Computed values

ωB97M-V//ωB97X-D3(BJ) run on GeCl3⁻ formation from gaseous Ge(SiCl3)Cl3 by electron-induced dipolar dissociation with loss of SiCl3⁺ (remark: not checked against measurements) finished: minimum energy thermochemically required for the reaction at 0 K = 6.81 eV
detailed balance with unit sticking on rev-vdW-DF2 run on Ru(EtCp)2 adsorbed on Ru(0001) (remark: this method missed its lab check on binding energies) finished: lg(k_des/s⁻¹) at T = 200 °C = 2.1, lg(k_des/s⁻¹) at T = 300 °C = 4.8, lg(k_des/s⁻¹) at T = 400 °C = 6.7
r2SCAN + Kubo-Greenwood on PBEsol geometries run on Rh80N20 as a non-crystalline solid, melt-quenched, atoms at rest (remark: this method missed its lab check on glasses; some light atoms bonded to each other; a learned potential made the glass) finished: resistivity at 0 K = 96.5 μΩ cm
r2SCAN+rVV10 run on wurtzite ZnO with Sr on 33.3% of the cation sites, stress-free, one quasi-random Zn32Sr16O48 cell finished: unit-cell volume per cation site = 28.00 Å³, axial ratio c/a = 1.566, mean wurtzite internal parameter u = 0.3889
r2SCAN on r2SCAN+rVV10 geometries run on O(2×1)/Mo(110) with threefold-hollow adsorption at θ_O = 0.5, Cl atom (in Cl4Mo; bonded to Mo, and to Mo of the surface) of reacted MoCl5 (split into Cl4Mo (on Mo and O) and Cl (on Mo)), coverage 0.89 per nm² (remark: other products may be lower) finished: ground-state Bader charge of Cl = -0.55 e, final-state Bader charge of Cl, including the core-hole charge = -0.02 e, gain in QTAIM electron population of the adsorbate due to the core hole (exaggerates the charge transfer) = 0.64
r2SCAN-D4//ωB97X-D3(BJ) run on gas-phase dissociative electron attachment e⁻ + Ta(OEt)3 → Ta(OEt)2⁻ + OEt (remark: not checked against measurements; a ground state's spin is unsure; a structure keeps a stray imaginary mode) finished: minimum energy thermochemically required for the reaction at 0 K = 4.42 eV
r²SCAN run on non-crystalline InGaZnO4 formed by cooling at 3 kelvin per picosecond, Zn atom (bonded to 4 O; 3.47 Å from the defect) at an O vacancy (charge +2; the missing O was bonded to 1 In, 1 Ga and 1 Zn; nearest metals Zn at 2.3 Å, Zn at 2.8 Å, Ga at 3.0 Å, Ga at 3.0 Å and In at 3.2 Å) (remark: such values missed their lab check; a learned potential made the glass) finished: ⁶⁷Zn quadrupole coupling C_Q (eQV_zz/h) = 22.0 MHz, η (EFG) = 0.55
r2SCAN + defect scattering theory run on aluminum in #225, V_Al finished: Δρ_0/c in the dilute limit = 1.53 μΩ cm per at.%